## K2PtBi2 (Cmcm)
r2SCAN+rVV10, from the optical spectrum results
plasma frequency of the conduction electrons: 3.58 eV

## δ-Pd2Al3
r2SCAN, from the optical spectrum results
plasma frequency of the conduction electrons: 5.91 eV

## NaZrS2 (R-3m)
r2SCAN, from the optical spectrum results
plasma frequency of the conduction electrons: 3.92 eV

## Pd2GaSb (Pmn21), wavelength: 633, thickness: 10
r2SCAN, from the optical spectrum results
plasma frequency of the conduction electrons: 4.80 eV

## Li2SbTe5 (P4/mmm), wavelength: 800, thickness: 10
PBEsol, from the optical spectrum results
plasma frequency of the conduction electrons: 4.96 eV

## K2MoGe2 (R-3), wavelength: 555, thickness: 200
r2SCAN, from the optical spectrum results
plasma frequency of the conduction electrons: 2.14 eV

## Sr5Ag6Te2 (R-3m), wavelength: 633, thickness: 10
r2SCAN+rVV10, from the optical spectrum results
plasma frequency of the conduction electrons: 3.69 eV

## ZrCuSb (P6_3/mmc)
r2SCAN, from the optical spectrum results
plasma frequency of the conduction electrons: 2.57 eV